Computed values

Calculations on tantalum- and nitrogen-doped tetragonal HfO2 (space group P42/nmc) with Ta on 3.12% of the cation sites and N on 1.56% of the anion sites (zero stress, one Hf31TaO63N special quasirandom structure (SQS)) with r2SCAN+rVV10 (remark: the tetragonal cell is distorted, and is tetragonal only on average; the atoms moved further after the cell was relaxed, which leaves some stress) yield an effective coordination number of N of 3.1 and a mean bond length of N of 2.065 Å.
With r2SCAN+rVV10//rev-vdW-DF2, we obtain for CH3CH2CH2CH2* dissociation to CH3CH2CH2CH* and H* on NiSi(010) with mixed Ni/Si termination (indexed with b < a < c) (remark: the same calculation in rev-vdW-DF2 missed its lab check) an activation barrier from the adsorbed reactant of 1.49 eV.
With DFT (r2SCAN), we obtain for the F_N-O_N complex in GaN (gallium(III) nitride) (lowest-energy structure taken separately for each charge) (remark: the pair may not be bound; its two charges lie on unlike sites or axes; not checked against measurements) a transition level above valence band (+3/+1) of 1.46 eV, a pressure coefficient of the transition level's height above the valence band (+3/+1) of -10 meV/GPa and a pressure coefficient of the transition level's depth below the conduction band (+3/+1) of 46 meV/GPa.
Calculations on the reaction cyclo[CCCH2CHCHCCHCH]* → cyclo[CCCH2CHCCCHCH]* + H* on Al/Ir-terminated IrAl(110) with harmonic transition-state theory on optB88-vdW//rev-vdW-DF2 (remark: the same calculation in rev-vdW-DF2 missed its lab check on barriers) yield a log10 of the forward rate constant in s⁻¹ (200 °C) of 2.8, a log10 of the forward rate constant in s⁻¹ (300 °C) of 4.7, a log10 of the forward rate constant in s⁻¹ (400 °C) of 6.0 and a log10 of the backward rate constant in s⁻¹ (300 °C, per site at unit coverages) of 1.3.
Calculations on an O atom (bonded to 2 In and 2 Zn; 3.68 Å from the defect) at interstitial H (charge -1; as H on metal; nearest metals Ga at 1.8 Å, In at 1.8 Å, Zn at 2.5 Å, In at 2.8 Å and Ga at 2.8 Å) in amorphous phase of In-Ga-Zn-O with 4:2:3 cation stoichiometry with DFT (r2SCAN) (remark: not checked against measurements; a learned potential made the glass; usually not the lowest form at this charge; without the cell's charged background, about 0.2 eV higher per unit of positive charge; with the core hole its sign may differ) yield an initial-state O 1s binding-energy shift (relative to its element's mean in the defect-free film) of 0.30 eV and an initial-state O 1s binding-energy shift (relative to the same atom without the defect) of 0.04 eV.
Calculations on the reaction NH3* → NH2* + H* on Ru(0001) precovered with 11.8 O per nm² (1.02 nm² cell) with harmonic transition-state theory on r2SCAN+rVV10//rev-vdW-DF2 (remark: the same calculation in rev-vdW-DF2 missed its lab check on clean surfaces' barriers; any barrier to entering the layer is left out) yield a log10 of the reaction probability per collision from the gas (300 °C, if the layer doesn't block it) of -3.5.
Calculations on a single Cu adatom at an Zn-substituted B-type step of Cu(111), with every second edge atom replaced by Zn with RPBE (remark: the same calculation in r2SCAN+rVV10 missed its lab check on metal adatoms; the added element's arrangement is assumed) yield an adsorption energy at the step's foot, from the free atom (negative if bound) of -2.811 eV.
With r2SCAN+rVV10, we obtain for a substrate-free HfO2 film with a thickness of 6 cation layers, cut parallel to the (010) plane of the polar Pca21 crystal (in-plane variable-cell relaxation, area A taken as cut, bare surfaces, polar axis ∥ [001]) (remark: this method missed its lab check) a change from the bulk in the spacing between cation layers 1 and 2 (counted from the surface, mean of both faces) of -3.5 %, a change from the bulk in the spacing between cation layers 2 and 3 (counted from the surface, mean of both faces) of 0.2 % and a change from the bulk in the spacing between cation layers 3 and 4 (counted from the surface, mean of both faces) of -0.7 %.